We ran r²SCAN+rVV10 on the band of the bend of OH bonded to Si (one mode per cell) at the reacting site after the step O-SiH2(NEt2)* + H2O → O-SiH2(OH)* + HNEt2 (earlier: SiH2(NEt2)2 binds at O-H and loses NEt2 as HNEt2) on a-InGaZnO4 terminated by OH at an areal density of 6.9 nm⁻² (1.2 nm² supercell) (remark: not checked against measurements; one small patch, and a learned potential made the glass; the product may have lower forms) and found that its out-of-plane IR intensity per cell is 4.5 km/mol.
When Fe on Hf's site in HfZrO4 in Pc (polar orthorhombic phase, Hf and Zr in alternate (001) planes, charge +1, spin 5/2, about C1 symmetry, nucleus: Zr with 7 O at 2.03 to 2.25 Å, 3.31 Å from the atom with the most spin) is calculated with DD-PBE0 on HSE06 geometries (remark: a lower, rearranged state exists), the Voronoi spin population of the atom is 0.003 electrons.
When a ferroelectric Pca2_1 Hf0.5Zr0.5O2(001) film sandwiched between Ti-terminated TiN(111) electrodes under short-circuit conditions (8 cation planes thick, ordered alloy, rock-salt TiN strained to fit the film, abrupt single-domain model, polarization counted from cubic fluorite, polarized from bottom to top, with one added H atom between cation planes 2 and 3 from the bottom, one per 79 Å², neutral cell, planes counted from the interface that the polarization points away from) is calculated with r²SCAN+rVV10 (remark: not checked against measurements; the defect may be spread over several sites; the film became distorted at an interface), the DOS at the Fermi level in cation layer 7 is 0.089 per eV per cation and the DOS at the Fermi level in cation layer 8 is 0.36 per eV per cation.
We ran HSE06 hybrid DFT on Ru on Ga's site in CuAu-I ordered InGaAs2 in P-4m2 (net spin 0 μB at charge +1 and 1 μB at charge 0) (remark: such values missed their lab check) and found that its emission linewidth at 0 K for hole capture by the 0 charge state is 0.12 eV.
We ran r2SCAN meta-GGA on Al on Si's site next to interstitial H in alpha-quartz SiO2 in P3221 (net spin 1 μB at charge -1 and 0 μB at charge -2) (remark: one charge is never the lowest (negative U); the pair isn't bound at some charges; one vibration describes it poorly; such values missed their lab check) and found that its S (q = -1, from the q = -2 geometry) is 57, its effective vibrational quantum ħΩ at charge -1 along the generalized coordinate Q between charge states -1 and -2 is 37 meV, its S (q = -2, from the q = -1 geometry) is 32, its effective vibrational quantum ħΩ at charge -2 along the generalized coordinate Q between charge states -1 and -2 is 73 meV and its emission linewidth at 0 K for hole capture by the -2 charge state is 0.66 eV.
We ran r2SCAN meta-GGA on Cl at the (21-31) twin boundary in hcp Ru (Ru substitutional site, 0.3 Å off the boundary plane, 1 solute/0.93 nm²) (remark: this method missed its lab check) and found that its solute segregation energy, referenced to a substitutional site in bulk Ru (negative values favour segregation) is -2.02 eV.
We ran r2SCAN meta-GGA on an In atom (bonded to 6 O; 3.39 Å from the defect) at interstitial H (charge +1; as a hydroxyl; nearest metals Ga at 2.3 Å, In at 2.6 Å, In at 2.8 Å, Ga at 3.1 Å and In at 3.2 Å) in amorphous indium gallium zinc oxide with an atomic ratio of In:Ga:Zn = 2:1:1 (remark: not checked against measurements; a learned potential made the glass; includes a lasting rearrangement of the glass; without the cell's charged background, about 0.2 eV higher per unit of positive charge; with the core hole its sign may differ) and found that its initial-state chemical shift of the In 1s binding energy from its mean in the defect-free film is 0.14 eV and its initial-state ΔBE(In 1s) vs. the same atom without the defect is 0.11 eV.
We ran DD-RSH-CAM on Ag replacing Y (Ag(Y)) in trigonal yttrium oxyfluoride (remark: a lower state may be missing; the carriers may be the host's own; a charge may not be stable; a further charge may be stable) and found that its lowest stable charge state is -4 e.
When a Zn atom (with a share of the trapped electrons; neighbours O at 1.96, 2.01 and 2.15 Å; nearest metal Ga at 2.70 Å; 2.2 Å from the defect) at interstitial H (charge -1; as a hydroxyl; nearest metals Zn at 2.2 Å, Zn at 2.4 Å, Zn at 2.5 Å, In at 3.0 Å and In at 3.1 Å) in amorphous indium gallium zinc oxide with an atomic ratio of In:Ga:Zn = 3:2:1 is calculated with LAK ΔSCF on r²SCAN geometries (remark: not checked against measurements; a learned potential made the glass; the structure isn't a minimum in HSE06; it may ionize in a larger cell; metals trap two of the electrons, and in HSE06 such forms are almost never as stable as charge +1; without the cell's charged background, about 0.2 eV higher per unit of positive charge), the Zn 2p chemical shift in binding energy, referenced to the average of all Zn sites in the defect-free film is -0.01 eV.
We ran DFT-LDA on nonpolar layered hexagonal AlN with its layers held flat and titanium substituting for 8.33% of the cations and carbon for 8.33% of the anions (fully relaxed, single Al44Ti4C4N44 SQS) (remark: not checked against measurements) and found that its relative energy (wurtzite phase = 0) is 126.2 meV per formula unit.
We ran r2SCAN meta-GGA on a Ga atom (bonded to 4 O; to 5 O without the defect; 2.37 Å from the defect) at an O vacancy (charge +2; the missing O was bonded to 4 Ga; nearest metals Ga at 2.1 Å, Ga at 2.1 Å, Ga at 2.3 Å, Ga at 2.4 Å and Ga at 3.1 Å) in amorphous Ga2O3 (remark: not checked against measurements; a learned potential made the glass; without the cell's charged background, about 0.2 eV higher per unit of positive charge; with the core hole its sign may differ) and found that its initial-state chemical shift of the Ga 1s binding energy from its mean in the defect-free film is 0.64 eV and its initial-state ΔBE(Ga 1s) vs. the same atom without the defect is 0.40 eV.
When Ge on Ga's site next to Li on Ga's site in wurtzite GaN in P63mc (charge 0, spin 1/2, about Cs symmetry, nucleus: Li with 3 N at 1.95 to 2.01 Å, part of the defect, 2.43 Å from the atom with the most spin) is calculated with HSE06 hybrid DFT, the A(⁷Li) principal value (smallest in magnitude) is -0.33 MHz, the ⁷Li A-tensor eigenvalue with the second-largest absolute value is -8.11 MHz and the largest-magnitude principal value of the ⁷Li hyperfine tensor is -8.30 MHz.
We ran LAK on r²SCAN geometries on F-43m SiGe containing 3.7×10²⁰ cm⁻³ of Mn_Si defects (1.56% of Si sites) (long-range-ordered alloy, regularly spaced neutral dopants, constrained to the pristine r2SCAN cell, no SO coupling) (remark: not checked against measurements) and found that its energy of the L-point electron valley measured from the conduction-band edge, without doping is 0.451 eV and its doping-induced shift of the L valley relative to the conduction band edge is -0.004 eV.
When gaseous RuH(PF3)3 (name: hydridotris(trifluorophosphine)ruthenium) is calculated with binary-encounter-Bethe (BEB) theory on G0W0 levels//ωB97X-D3(BJ) (remark: not checked against measurements), the total ionisation cross section σ_ion for 10 eV electrons is 0.153 Å², the total ionisation cross section σ_ion for 12 eV electrons is 0.853 Å², the total ionisation cross section σ_ion for 15 eV electrons is 2.21 Å², the total ionisation cross section σ_ion for 20 eV electrons is 5.56 Å², the total ionisation cross section σ_ion for 30 eV electrons is 12.7 Å² and the total ionisation cross section σ_ion for 50 eV electrons is 20.0 Å².
When the reaction NH* + O* → OH* + N* on Rh(100) is calculated with harmonic transition-state theory on r²SCAN+rVV10//rev-vdW-DF2 (remark: the same calculation in rev-vdW-DF2 missed its lab check on barriers), the 200 °C forward rate constant per site at unit coverages, log10(k/s⁻¹) is 0.2, the 300 °C forward rate constant per site at unit coverages, log10(k/s⁻¹) is 2.3, the 400 °C forward rate constant per site at unit coverages, log10(k/s⁻¹) is 3.8 and the log10 of the backward rate constant in site⁻¹ s⁻¹ at 300 °C and unit coverages is 4.0.
When bond scission in Al(CH3)2Cl* to give Al(CH3)Cl* and CH3* on Al-terminated Al3Ti(110) with a pre-existing F adlayer of 15.0 atoms per nm² (1.4 nm² surface supercell) is calculated with harmonic transition-state theory on r²SCAN+rVV10//rev-vdW-DF2 (remark: the same calculation in rev-vdW-DF2 missed its lab check on clean surfaces' barriers; the layer has a lower arrangement that the search missed; the barrier may be too high, as the path starts above the reactants' lowest state; the surface itself rearranges; the layer rearranges into a higher form than its reference, and a lower one may exist; may include a further rebuilding of the surface; may be too fast, as any rise to the separated fragments isn't counted), the log10 of the reactive sticking probability at 300 °C, assuming no blocking by the layer is -8.8.
We ran r²SCAN with semicore states on a Zn atom (bonded to 4 O at 1.85 to 2.08 Å) in amorphous GaZnO_x (Ga/Zn = 1/2) (defect-free, melt-quenched sample 7) (remark: such values missed their lab check; a learned potential made the glass) and found that its C_Q(⁶⁷Zn) is 30.3 MHz.
We ran r²SCAN+rVV10 on the etch step Br2(g) → Br (held as an anion, near the surface but with no covalent bond to it) + Br (on a further Si and its neighbour Si), with the surface's Si-Si parted (the first reaction of Br2 near the Si-Si chain bond of (*Si)(*SiH)2SiBr) on Si(110), with one H on each top Si atom (1.25 nm² cell) (remark: this method missed its lab check on barriers; a lower path may exist; another bond may react more easily) and found that its activation energy from the adsorbed state is 0.78 eV, its E(TS) − E(separated reactants) is 0.45 eV, its reverse activation energy is 0.28 eV and its effective activation energy Ea,eff (greatest rise from any state to any later state) is 0.78 eV.
When a Si atom (in Cl2HSi; bonded to H and 2 Cl, and to O of the surface) of reacted SiHCl3 (split into Cl2HSi (on La and O) and Cl (on La)) on unfunctionalized (0001) face of hexagonal La2O3 (θ = 0.83 nm⁻²) is calculated with HSE06 ΔSCF on r²SCAN+rVV10 geometries (remark: not checked against measurements; other products may be lower; a little less sure, as it converged slowly), the ΔBE(Si 2p3/2) vs. Si bonded to H and 3 Cl in SiHCl3(g) is -2.20 eV.
We ran r2SCAN meta-GGA on a Ga atom (bonded to 5 O; 3.34 Å from the defect) at an O vacancy holding two H (charge +2; as one H on metal and a hydroxyl; the missing O was bonded to 3 Ga; nearest metals Ga at 1.8 Å, Ga at 2.1 Å, Ga at 2.1 Å, Ga at 3.1 Å and Ga at 3.6 Å) in amorphous InGaO_x (In/Ga = 1/5) (remark: such values missed their lab check; a learned potential made the glass) and found that its ⁷¹Ga C_Q is 24.3 MHz and its ηQ is 0.17.
When the gas-phase protonolysis Ir(hfac)(CO)2 + CH3OH → Ir(CH3O)(CO)2 + Hhfac (Hhfac: hexafluoroacetylacetone (enol), hfac: hexafluoroacetylacetonate) is calculated with r²SCAN-D4//ωB97X-D3(BJ) (remark: the same calculation in ωB97M-V missed its lab check on transition metals' reaction enthalpies), the enthalpy change of the reaction at 298 K is 135.5 kJ/mol.
When the ligand redistribution MoBr4(g) + Al(CH3)3(g) → Mo(CH3)Br3(g) + Al(CH3)2Br(g) is calculated with ωB97M-V//ωB97X-D3(BJ) (ωB97X-V for some structures), the transmission coefficient κ (Eckart tunneling, highest TS, 100 °C) is 1, the transmission coefficient κ (Eckart tunneling, highest TS, 200 °C) is 1, the transmission coefficient κ (Eckart tunneling, highest TS, 300 °C) is 1 and the transmission coefficient κ (Eckart tunneling, highest TS, 400 °C) is 1.
We ran RPBE on r²SCAN geometries on Ag migration by the vacancy mechanism in MoC in P-6m2 (on C's site, paired with a vacancy of C) (remark: not checked against measurements; an upper bound; activation energies built on it missed their lab check) and found that its Em in the (001) plane is 2.64 eV, its upper bound on the barrier to 3D long-range migration, Em is 4.11 eV and its E_saddle,max (solute hops) − E_min (solute–vacancy pair) is 1.46 eV.
We ran B3LYP-D4/C-PCM on the second transition state in the aqueous cleavage of the Si-N bond of Si(NHSiH3)2(NH2)-NHSiH3 (a silicon nitride cluster model) by HF2⁻ with NH4⁺ (3 further explicit waters, etchant at 1 mol/L, its parts already together, associative path; at this point: H transfer) and found that its internuclear distance of the scissile Si–N bond to the leaving group is 1.818 Å and its abs(ν_imag) is 890 cm-1.